DFT results

Crystal	System	Theory	Remark	A_iso(¹¹⁵In) [MHz]	Principal value of A(¹¹⁵In) with the smallest magnitude [MHz]	Principal hyperfine parameter Aii of ¹¹⁵In (second largest in magnitude) [MHz]	¹¹⁵In A-tensor principal value (largest by absolute value) [MHz]
amorphous InGaZnO4	In atom (neighbours O at 2.08, 2.28, 2.31, 2.38 and 2.47 Å; nearest metal Zn at 2.92 Å; 2.24 Å from the defect) with the most spin in its sphere at an O vacancy holding two H (charge +1; as one H on metal and a hydroxyl; the missing O was bonded to 1 In and 2 Ga; nearest metals Ga at 2.0 Å, Ga at 2.2 Å, In at 2.3 Å, Zn at 2.9 Å and Zn at 3.0 Å)	DFT (r2SCAN)	not checked against measurements; a learned potential made the glass; it may ionize in a larger cell; this method's Ga and In couplings were 30 to 70% too small in two measured radicals; the isotropic part lacks core polarization; this form is never the stable one in HSE06	5810	5753	5754	5921